DFT results

1. monoclinic Cl6Cs3La (C2/c): r²SCAN+rVV10 distance to the next valence band 0.00 eV
2. Cs2ZrI2Br4 (I4/mmm): r²SCAN+rVV10 shifted to the HSE06 gap onset of direct absorption at 1 per μm 3.30 eV, calculated onset above band gap 0.17 eV, onset of direct absorption at 10 per μm 3.48 eV, direct absorption at 589 nm 0.00 per μm, efficiency of an ideal solar cell 0.5 μm thick by direct absorption 2.3 %
3. trigonal ordered CdTe0.5Se0.5 (P3m1): r²SCAN+rVV10 shifted to the HSE06 gap refractive index at long wavelengths 2.59, electronic permittivity 6.71, refractive index at 589 nm 2.75, birefringence at long wavelengths 0.029, birefringence at 589 nm 0.061, onset of direct absorption at 1 per μm 1.17 eV
4. orthorhombic CaIn4Mg (Immm): r2SCAN meta-GGA unscreened plasma energy of free electrons 4.86 eV, least unscreened plasma energy over polarisations 4.32 eV, lowest plasmon 11.35 eV, plasmonic quality −ε1/ε2 at 633 nm 0.37, sunlight absorbed by an opaque piece 32 %, daylight through a 10 nm film 13 %
5. tetragonal As5HfLa4 (I4): r²SCAN+rVV10 states at Fermi level with spin-orbit coupling 0.23 per eV per atom
6. tetragonal Al3Pd12V (P4/mmm): r2SCAN meta-GGA log moment slope with log volume 4.50, hydrostatic bulk modulus 181 GPa
7. tetragonal AgMg6Rh (I4/mmm): r2SCAN meta-GGA mean Bader basin volume (Mg) 12.9 Å³, mean Bader basin volume (Rh) 44.9 Å³, mean Bader basin volume (Ag) 31.1 Å³
8. monoclinic Ge2PdPt (P21/m): r2SCAN meta-GGA states at the Fermi level per eV per atom of its element (Pd 4d) 0.20, states at the Fermi level per eV per atom of its element (Pt 5d) 0.19, states at the Fermi level per eV per atom of its element (Ge 4s) 0.082, states at the Fermi level per eV per atom of its element (Ge 4p) 0.21
9. RbTlIrF6 (P-31c), 193Ir Mössbauer spectrum: r2SCAN meta-GGA isomer shift against Ir metal (Ir) -1.66 mm/s
10. monoclinic FFeMoO4 (C2/c): r²SCAN+U field gradient Vzz (Fe) 2.46 ×10²¹ V/m², field gradient's asymmetry (Fe) 0.72, field gradient Vzz (Mo) -3.94 ×10²¹ V/m², field gradient's asymmetry (Mo) 0.53, quadrupole coupling size (Mo) 2.10 MHz, highest NQR line (Mo) 0.600 MHz
11. tetragonal Cu3Ga4NiY2 (P-4m2): r2SCAN meta-GGA states at the Fermi level 0.48 per eV per atom
12. monoclinic Ag8In2Zn3 (P2/m): r2SCAN meta-GGA width of hyperbolic range 0.00 eV, mean interband ε2 from 800 to 2500 nm 58